{"compound": "cadmium(II) oxide", "space_group": "Fm3̄m", "measured": "formation enthalpy = -258.4 kJ/mol (cubic, 298 K)", "method": "optB88-vdW", "ΔE_f [eV per atom]": -1.35}
{"compound": "Ba₄FeNiO₈", "space_group": "Pc", "method": "PBE", "ΔE_f [eV per atom]": -2.02}
{"compound": "W₃NbGeSi₇", "space_group": "Cm", "method": "PET-OMat-S (machine-learned potential)", "ΔE_f [eV per atom]": -0.32}
{"compound": "MoReS₄", "space_group": "P6̄m2", "method": "LDA", "ΔE_f [eV per atom]": -0.77}
{"compound": "O1-nickel dioxide", "space_group": "P3̄m1", "method": "vdW-DF2", "ΔE_f [eV per atom]": -0.92}
{"compound": "Sr₂WVO₆", "space_group": "Fm3̄m", "method": "PBE+U", "ΔE_f [eV per atom]": -2.81}
{"compound": "RuTiS₄", "space_group": "Cmmm", "method": "PBEsol", "ΔE_f [eV per atom]": -0.75}
{"compound": "FeCoB₂", "space_group": "I4̄m2", "method": "PBE", "remark": "doubtful: it includes the strain energy of another functional's geometry", "ΔE_f [eV per atom]": -0.37}
{"compound": "Ba₂ZrTiO₆", "space_group": "Pmm2", "method": "PBE", "ΔE_f [eV per atom]": -3.18}
{"compound": "PbGe₇", "space_group": "P3m1", "method": "PBEsol", "ΔE_f [eV per atom]": 0.12}
{"compound": "SbTaAs₂I₂", "space_group": "P6̄m2", "method": "SevenNet-0 (machine-learned potential)", "remark": "doubtful: it includes the strain energy of another functional's geometry", "ΔE_f [eV per atom]": -0.13}
{"compound": "ZrTi3Si8", "space_group": "Pmm2", "method": "MACE-MPA-0 (machine-learned potential)", "ΔE_f [eV per atom]": -0.58}